Calculated properties

We ran r2SCAN on HSE06 geometries on Mg replacing Si next to Sn replacing Si (Mg_Si–Sn_Si) in α-quartz SiO2 (charge -1, spin 1/2, about C1 symmetry, nucleus: O with 1 Si at 1.60 Å and 1 Mg at 1.91 Å, 2.31 Å from the atom with the most spin) (remark: HSE06, which gave the structure, may spread the hole too far) and found that its CQ(¹⁷O) is -5.01 MHz and its ∫(ρ↑ − ρ↓) dV over the atom's Voronoi cell is 0.356 electrons.
We ran r2SCAN + T-matrix and Boltzmann transport on Sr on Si's site in β-Si3N4 (P63/m) (charge -2, Sr relaxed off the site, like an interstitial beside a vacancy, no free-carrier scattering, averaged over directions) (remark: this method missed its lab check on dopants that give free carriers; the defect's scattering is probably a little low; rough, as it's largely extrapolated to long waves; this method makes the pure crystal's conductivity far too high) and found that its lattice thermal conductivity (LTC) with 1 × 10^21 defects/cm^3 at T = 300 K is 21.3 W/mK.
When the reaction O-H* + WF6 → O-WF5* + HF (first ligand exchange) on hydroxylated rutile SnO2(110) with 4.7 terminal OH and 4.7 μ-OH per nm² (surface cell area 1.29 nm²) is calculated with transition-state theory on ωB97M-V//r2SCAN+rVV10 (remark: r2SCAN+rVV10 missed its lab check on barriers; sensitive to the slab's thickness; the products lie above the transition state), the log10 r (r in s⁻¹ per free site), from the gas phase at 1 Torr and 400 °C is 3.9, the log10 of the rate constant in s⁻¹ from an intermediate at 100 °C is 2.4, the log10 of the rate constant in s⁻¹ from an intermediate at 200 °C is 4.7, the log10 of the rate constant in s⁻¹ from an intermediate at 300 °C is 6.3 and the log10 of the rate constant in s⁻¹ from an intermediate at 400 °C is 7.4.
When gaseous GaMe(hfac) (name: (hexafluoroacetylacetonato)(methyl)gallium) is calculated with G0W0@ωB97X-D3(BJ)//ωB97X-D3(BJ) (remark: not checked against measurements), the EB of occupied level 25 (numbered from the HOMO, degenerate levels grouped) is 23.4 eV, the EB of occupied level 26 (numbered from the HOMO, degenerate levels grouped) is 23.6 eV, the EB of occupied level 27 (numbered from the HOMO, degenerate levels grouped) is 24.2 eV, the EB of occupied level 28 (numbered from the HOMO, degenerate levels grouped) is 24.4 eV, the EB of occupied level 29 (numbered from the HOMO, degenerate levels grouped) is 25.4 eV and the EB of occupied level 30 (numbered from the HOMO, degenerate levels grouped) is 25.7 eV.
We ran HSE06 on O_i near the a-HfO2/a-In3GaZn2O8 interface (1.4 Å into amorphous HfO2 from interface 2, bonded to 2 Hf + 1 O at charge 0 and to 2 Hf + 1 Zn at charge -2) (remark: one site in one model; a metastable level; the defect moves or rebonds away from this site; not converged with the cell's size; this method missed its lab check) and found that its ε(-1/-2) − E_VBM, a-In3GaZn2O8 is 1.06 eV, its (-1/-2) charge transition level below the CBM of amorphous In3GaZn2O8 is 1.20 eV, its ε(-1/-2) − E_VBM, a-HfO2 is 1.01 eV and its (-1/-2) charge transition level below the CBM of amorphous HfO2 is 4.54 eV.
When Os replacing Ti (Os_Ti) in rutile TiO2 (charge +2, spin 1, about C2h symmetry, nucleus: Ti with 6 O at 1.90 to 2.10 Å, 3.65 Å from the atom with the most spin, mean of 2 alike) is calculated with r2SCAN on HSE06 geometries (remark: not checked against measurements; the sign means little, as η is near 1), the quadrupole coupling constant eQV_zz/h for titanium-47 is -22.2 MHz.
We ran r2SCAN on an O atom (bonded to 2 Ga and 1 Zn at 1.84 to 1.96 Å) in a-GaZnO (Ga:Zn = 2:1) (pristine, quenched model 7) (remark: such values missed their lab check; a learned potential made the glass; the sign means little, as η is near 1) and found that its oxygen-17 quadrupolar coupling C_Q is 3.03 MHz and its quadrupolar asymmetry parameter ηQ is 0.93.
When Pt/TiN(111) (single adatom, 1 ML NH adsorbed at next-layer N sites) is calculated with r2SCAN+rVV10 (remark: a lower site may have been missed; an idealized termination), the shortest distance to an H atom at the transition state of the lowest-barrier hop is 1.53 Å, the elevation above the unadsorbed surface's outermost atom at the activated state of the easiest hop is 1.84 Å, the Bader charge at the transition state for the most favourable hop is -0.34 e and the abs(μ_spin) on the adatom (Hirshfeld, easiest-hop saddle) is 0.00 μB.
When gas-phase H2O activation by Ru(CH2CHCHCH2)(CO)2 through oxidative addition to yield RuH(CH2CHCHCH2)(OH)(CO)2 is calculated with PBE0-D3(BJ)//ωB97X-D3(BJ) (remark: the same calculation in ωB97M-V missed its lab check on activation energies; part of the path wasn't followed, so the barrier may be higher), the ΔH‡(298 K) relative to separated reactants on the singlet surface is 101.2 kJ/mol.
We ran transition-state theory on RPBE//r2SCAN+rVV10 on the etch step *OH + *OH → *O + H2O(g) (H2O forming from OH and a neighbouring OH; once the site has reacted with 2 HF) on bare amorphous Al2O3 (at a site with one O that starts bonded to H at 0.97, Al at 1.86 and Al at 1.87 Å, whose 0.97 Å bond breaks, 1.11 nm² cell) (remark: not checked against measurements; one patch of a glass that a learned potential made; the initial surface may have a lower form; the products lie above the transition state) and found that its log10(k/s⁻¹) for barrier crossing at 25 °C is -9.4, its log10(k/s⁻¹) for barrier crossing at 250 °C is 0.3 and its log10(k/s⁻¹) for barrier crossing at 600 °C is 5.5.
We ran DD-RSH-CAM + a hydrogenic model with r2SCAN's band mass on Mg at an interstitial site (Mg_i) in α-Bi2Se3 (remark: a lower state may be missing; spin-orbit coupling matters here, and is left out; this method missed its lab check) and found that its (+2/+1) thermodynamic transition level above the valence band edge is 0.75 eV, its (+2/+1) thermodynamic transition level below the conduction band edge is 0.00 eV, its (+1/0) thermodynamic transition level above the valence band edge is 0.75 eV and its (+1/0) thermodynamic transition level below the conduction band edge is 0.00 eV.
We ran r2SCAN on InSb (F-43m) with Mg replacing 6.25% of the In atoms (9.0×10²⁰ cm⁻³) (ordered neutral dopants, undoped-host lattice (r2SCAN+rVV10), site sym. -43m) (remark: not checked against measurements) and found that its mean radius R1 of the first coordination shell of Mg is 2.784 Å, its off-centre displacement of magnesium is 0.00 Å and its average nearest-neighbor distance of the replaced atom in the undoped crystal is 2.824 Å.